Calculated properties

- thermal ALD of TiSi on Si-terminated TiSi(210) (axes b < c < a) from TiCpCl3, then SiH3CH3, doses: 10 Pa for 2 s then 100 Pa for 10 s, with 5 s purges: a mean-field microkinetic model on RPBE//rev-vdW-DF2 (worse than guessing on published processes) (remark: this model missed its lab check; the model has no sink for the precursor's carbon, so any that stays limits growth; some by-products' volatility is assumed; no growth of TiSi, with solid C favoured; that may be false, as this functional puts deposition too far uphill; not yet steady) net Si atom uptake per ALD cycle at 100 °C 0.00 atoms/nm², net Ti atom uptake per ALD cycle at 100 °C 0.00 atoms/nm²